Calculated properties

| compound | case | theory | remark | result |
|---|---|---|---|---|
| bare Ru(0001) | reaction [C5H7O2]* + MoCl5 → Cl* + [C5H7O2]MoCl4* at a full inhibitor layer of acetylacetone (enol) (bound by Hacac → C5H7O2* + ½ H2; 2.5 per nm²), 1.57 nm² cell, gas at 10 Pa | transition-state theory on rev-vdW-DF2//r2SCAN+rVV10 | not checked against measurements; from a constrained structure, not a true saddle; the adsorbed precursor is ionized, so this holds only at about one per cell; the product can fall back, so it assumes a further step that takes 1 s; the top may be a constrained point on the way into the layer; with estimated vibrations | common logarithm of the net per-site reaction rate in s⁻¹ at 250 °C, competition from other reactions ignored 3.9; common logarithm of the net per-site reaction rate in s⁻¹ at 400 °C, competition from other reactions ignored 0.7; common logarithm of the net per-site reaction rate in s⁻¹ at 550 °C, competition from other reactions ignored -2.0 |
| atomic Cu adsorbed on Al-terminated θ-CuAl2(001) precovered with 8.2 Cl per nm² | surface cell area 1.46 nm² | RPBE//rev-vdW-DF2 | the same calculation in rev-vdW-DF2 missed its lab check on clean surfaces; the surface itself rearranges; an adsorbed atom has sunk below the surface | ΔE_form vs. Cu(s) -0.53 eV; ΔΔE_ads vs. clean surface (positive = weaker binding) -0.85 eV |
| bare tungsten(110) | (cyclopentadienyl)tris(dimethylamido)hafnium adsorbed on a full inhibitor layer of trimethylamine (bound by NMe3 → C3H8N* + ½ H2; 3.4 per nm²), less one molecule per cell,, lateral cell area 1.48 nm², under 10 Pa of gas | transition-state theory on optB88-vdW//r2SCAN+rVV10 | not checked against measurements; with estimated vibrations | log10 of the equilibrium site occupancy (fraction of sites) by the intact molecule at 250 °C, neglecting reactions -4.4 |
| electron-attachment-induced fragmentation of vapor-phase SiOBr2 into SiBr2⁻ and neutral O | - | ωB97M-V//ωB97X-D3(BJ) | not checked against measurements | 0 K thermochemical limit for the reaction 4.00 eV |
| extra In atom in OSG (SiCOH) with a methyl group on every Si | Fermi energy at midgap | r²SCAN | not checked against measurements; the glass is a bond-switching model | lowest-energy charge state 1 e |
| Σ13 (320)[001] symmetric tilt grain boundary in rock-salt TiN | - | LAK + Landauer transport | the same calculation in r2SCAN missed its lab check on pure metals' clean boundaries | ASR (area-specific resistance) 1.05 fΩ m²; mean probability of electron backscattering at the interface 56.8 %; Landauer G/A 0.5393 ×10¹⁵ S/m² |
| gaseous Al(iBu)3 | name: triisobutylaluminium (TIBA) | PBE0-D3(BJ)//ωB97X-D3(BJ) | not checked against measurements; the ion is at best metastable | electron affinity (adiabatic) 0.16 eV; negative-ion vertical detachment energy 0.93 eV |
| amorphous Al2O3 on amorphous SiO2 | Si atom (bonded to 4 O at 1.56 to 1.79 Å; 2.8 Å from the defect's centre; 0.4 Å into the amorphous Al2O3 from the interface) at an O vacancy (charge +2; 0.6 Å into the amorphous Al2O3 from the interface) in a stack | r2SCAN ΔSCF on HSE06 geometries | atoms' shifts narrowly missed their lab check; one small model of the interface; the frozen core made Si's shifts 12% too large in test molecules; includes this model's interface dipole | Si 2p chemical shift from the average binding energy in the bulk-like region of the amorphous SiO2 in the absence of the defect 1.34 eV |
| amorphous In-Ga-Zn oxide (In:Ga:Zn = 3:1:1) | O atom (of a hydroxyl; neighbours Zn at 1.97 Å (which has 4 O), In at 2.20 Å (6 O); H at 0.988 Å; 0.99 Å from the defect) at interstitial H (charge +1; as a hydroxyl; nearest metals Zn at 2.4 Å, In at 2.6 Å, Ga at 2.7 Å, In at 3.1 Å and In at 3.1 Å) | r²SCAN | not checked against measurements; a learned potential made the glass; without the cell's charged background, about 0.2 eV higher per unit of positive charge; with the core hole its sign may differ | initial-state ΔBE(O 1s) vs. the O mean in the defect-free film -0.04 eV; O 1s binding energy shift in the initial-state approximation, relative to the same atom without the defect 0.18 eV |
| amorphous In-Zn oxide (In:Zn = 1:2) | O atom (bonded to 1 In and 3 Zn; 2.74 Å from the defect) at an O vacancy (charge +2; the missing O was bonded to 2 In and 2 Zn; nearest metals In at 2.2 Å, Zn at 2.3 Å, Zn at 2.4 Å, In at 2.6 Å and Zn at 3.4 Å) | r²SCAN | such values missed their lab check; a learned potential made the glass; includes a lasting rearrangement of the glass | electric quadrupole coupling constant C_Q of the O-17 nucleus -2.79 MHz; asymmetry parameter of the nuclear quadrupole interaction 0.80 |
| GaAs (gallium(III) arsenide) | (N_As + Si_As) complex, charge -1, atom: Si with 4 Ga at 2.37 to 2.42 Å, part of the defect | HSE06 ΔSCF on r2SCAN geometries | such values missed their lab check; one k-point can split like atoms by about 0.3 eV; the frozen core may make Si's shifts 10 to 20% too large | ΔEB(Si 2p) relative to Si_Ga (q = +1) -2.98 eV |
| α-cristobalite SiO2(101) with 2.4 OSiMe3 and 2.4 OH per nm² | O atom (in OH; bonded to H, and to C of the surface; accepting an H bond from O, donating an H bond to O) of reacted H2O2 (split into CH4O (with CH3 from the slab, with no bond to the surface) and OH (on Si)), coverage 0.61 per nm² | HSE06 ΔSCF on r2SCAN+rVV10 geometries | its lab check passed, but had no case like this; one of several forms of this termination; other products may be lower | O 1s XPS binding energy referred to the vacuum level of the surface before adsorption and calibrated to a single measured peak 537.58 eV; O 1s binding energy shift relative to the substrate peak 0.35 eV |
| the aqueous reaction H2O2 + GeHF2(SiH3) → H2O + GeF2(OH)(SiH3) | undissociated molecules at 1 mol/L in pure water, no explicit solvent | LC-ωPBE-D3(BJ)/SMD//B3LYP-D4 | checked against only a few measurements | reaction Gibbs energy ΔrG at 25 °C -381.9 kJ mol⁻¹ |
| Si (silicon) | vanadium interstitial, spin magnetic moments of 4 and 5 μB in charge states +1 and 0, respectively | HISS | the spin is unsure; this level is far from its measurements; such values missed their lab check | relaxation energy in charge state +1, from the equilibrium geometry of charge state 0 0.04 eV; Huang–Rhys factor S for relaxation in charge state +1 from the geometry of charge state 0 1.2; 1D effective phonon energy ħΩ, charge +1, +1/0 CCD 32 meV; relaxation energy in charge state 0, from the equilibrium geometry of charge state +1 0.04 eV; Huang–Rhys factor S for relaxation in charge state 0 from the geometry of charge state +1 1.2; 1D effective phonon energy ħΩ, charge 0, +1/0 CCD 31 meV |
| amorphous In-Ga-Zn oxide (In:Ga:Zn = 3:1:2) | O atom (bonded to 2 In and 1 Ga; 2.92 Å from the defect) at an O vacancy holding one H (charge +1; as H on metal; the missing O was bonded to 2 In, 1 Ga and 1 Zn; nearest metals Zn at 1.8 Å, In at 2.0 Å, In at 2.1 Å, Ga at 2.8 Å and Ga at 3.5 Å) | HSE06 on r2SCAN geometries | such values missed their lab check; a learned potential made the glass | electric quadrupole coupling constant C_Q of the O-17 nucleus 4.86 MHz |
| amorphous InGaZnO4 generated with a cooling rate of 3 K/ps | Ga atom (bonded to 4 O at 1.80 to 1.92 Å), sample 1, generated by quenching, no defect introduced | r²SCAN | such values missed their lab check; a learned potential made the glass | C_Q (e²qQ/h) of ⁷¹Ga 19.7 MHz; asymmetry parameter of the nuclear quadrupole interaction 0.58 |
| α-titanium | point defect Sn_Ti | RPBE | the same calculation in PBEsol missed its lab check | relaxation volume 3.7 Å^3; strain derivative of the formation energy under tensile biaxial strain in the (001) plane -3 meV/%; dE_f/dε (uniaxial stress ∥ [100], tensile ε > 0) -1 meV/% |
| gaseous MnI2⁺ | quintet, cation of: manganese diiodide | ωB97X-D3(BJ) | - | central atom–ligand distance d(Mn–I) 2.509 angstrom; I–Mn–I interatomic angle 82 deg |
| yttrium aluminum garnet (Y3Al5O12) | point defect Cl_i, at the chemical-potential limit giving the lowest formation energy, Δμ(Cl) = -1.2 eV (elemental reference) | r2SCAN with HSE06 band edges | a lower state may be missing; not checked against measurements | defect formation energy at the valence band maximum (q = +1) 3.98 eV |
| diamond (carbon) | point defect Cl_C, charge +1, spin 1, about C2v symmetry, nucleus: C with 4 C at 1.48 to 1.56 Å, 1.48 Å from the atom with the most spin, mean of 2 alike | r2SCAN on HSE06 geometries | in a test radical the isotropic part was over 25% off the all-electron value | ¹³C Fermi contact term a -6.56 MHz; ¹³C anisotropic hyperfine parameter b (A∥ = a + 2b) -0.42 MHz |
| electron-attachment-induced fragmentation of vapor-phase RuO(OH) into Ru(OH)⁻ and neutral O | - | ωB97M-V//ωB97X-D3(BJ) | not checked against measurements; a ground state's spin is unsure | 0 K thermochemical limit for the reaction 4.24 eV |
| tetragonal SnO2 (P42/mnm) with 4.17% of the Sn atoms replaced by W (1.1×10²¹ cm⁻³) | neutral dopants in a periodic supercell, undoped r2SCAN lattice parameters, without SOC | HSE06 on r2SCAN geometries | not checked against measurements; dopant states pin the Fermi level, so the carrier count is an estimate | impurity potential seen by electrons 1.50 eV from EC at a crystal momentum transfer of 0.65 Å⁻¹ (rms matrix element × V_cell) 64 eV Å³ |
| am-In2O3 | In atom (bonded to 5 O at 2.03 to 2.40 Å), sample 4, generated by quenching, no defect introduced | r²SCAN | such values missed their lab check, which had only other elements; a learned potential made the glass; the sign means little, as η is near 1 | ¹¹⁵In quadrupolar coupling constant C_Q -309 MHz; asymmetry parameter of the nuclear quadrupole interaction 0.92 |
| the gas-phase reaction WO2I2 + SiH4 → WO2HI + SiH3I | - | ωB97M-V//PBE0-D3(BJ) | not checked against measurements | ΔH(298 K) of reaction 48.1 kJ mol⁻¹; Gibbs free energy of reaction at 298 K and 1 bar 40 kJ mol⁻¹; Gibbs free energy of reaction at 500 K and 1 bar 34 kJ mol⁻¹; Gibbs free energy of reaction at 700 K and 1 bar 27 kJ mol⁻¹ |
| gas-phase dissociation GaMe(iBu) → Ga(iBu) + CH3 | - | ωB97M-V//ωB97X-D3(BJ) | not checked against measurements | bond dissociation energy at 0 K 1.45 eV |
| low-k organosilicate glass (SiCOH) with a 1:1 CH3:Si ratio (Si22C22O33H66 supercell) | one He atom | transition-state theory on r2SCAN on r2SCAN+rVV10 geometries | not checked against measurements; the glass is a bond-switching model; uncertain by an order of magnitude or more; a real film may be far more permeable; in some cells the top is approximate, as no saddle converged | log10 P (P in mol m⁻¹ s⁻¹ Pa⁻¹, dilute gas, 25 °C, median of 5 cells) -17.2; log10 P (P in mol m⁻¹ s⁻¹ Pa⁻¹, dilute gas, 200 °C, median of 5 cells) -15.6; log10 P (P in mol m⁻¹ s⁻¹ Pa⁻¹, dilute gas, 400 °C, median of 5 cells) -14.8 |
| substrate-free ZrO2 film with a thickness of 8 cation layers, cut parallel to the (011) plane of the polar Pca21 crystal | polar c axis, 1 O replaced by 2 F apiece on each surface per 38 Å² cell, faces labeled by the as-cut polarization | r2SCAN+rVV10 | not checked against measurements; the film left that phase as it relaxed, and what it became depends on the search | cation interlayer distance d_7,8, counted from the positive polar face 1.489 angstrom |
| magnesium atom replacing tin in a free-standing 1T-SnSe2 monolayer | - | HSE | such sites, shapes and spins missed their lab check | total spin moment, charge state +2 0.0 Bohr magnetons; dNN(Mg–Se), q = +2 2.63 angstrom; Bader charge of the Mg atom in charge state +2 1.65 e; total spin moment, charge state +1 1 Bohr magnetons; dNN(Mg–Se), q = +1 2.59 angstrom; Bader charge of the Mg atom in charge state +1 1.64 e |
| wurtzite Al0.83Sc0.17N doped with 2.08% In on the cation sites | unstressed, one Al39Sc8InN48 SQS, uniform polarity inversion across the flat-layer hexagonal state | r2SCAN+rVV10 | not checked against measurements | energy barrier to polarisation reversal, ΔEb 162.3 meV per formula unit; E_reversed − E_initial (dopants fixed in place) 1.5 meV per formula unit; spontaneous polarisation along c, taken as half the switched charge 124.1 μC cm⁻² |
| gaseous GeH3(vinyl) | name: vinylgermane | binary-encounter-Bethe (BEB) theory on Hartree-Fock orbitals with an ωB97M-V threshold | not checked against measurements | electron collisional ionisation rate coefficient in a Maxwellian plasma with kT_e = 2 eV 2.1e-16 m³/s; electron collisional ionisation rate coefficient in a Maxwellian plasma with kT_e = 3 eV 1.9e-15 m³/s; electron collisional ionisation rate coefficient in a Maxwellian plasma with kT_e = 5 eV 1.3e-14 m³/s; electron collisional ionisation rate coefficient in a Maxwellian plasma with kT_e = 10 eV 6.7e-14 m³/s |
| P substituting for Al at the Σ9 (221)[1-10] symmetric tilt grain boundary in CsCl-type NiAl | 1.35 solute atoms per nm² | GGA-PBEsol | not checked against measurements; a lower structure may exist | ΔE_seg, most stable site, referenced to the like site in bulk NiAl (negative for binding) -0.91 eV |
| a bilayer of α-In2Se3-type In2S3 (fourfold side down) on α-In2Se3-type In2S3 (fourfold side up) sliding from AcBbA BcCaB to AcBbA CaAbC stacking | sites lettered from the bottom, anions in capitals | rev-vdW-DF2 | not checked against measurements; a layer's own planes slip at some shifts, so it may keep its form only by symmetry; sensitive to the choice of valence shells | Eb 15.68 meV Å⁻²; interlayer shear strength 333 MPa |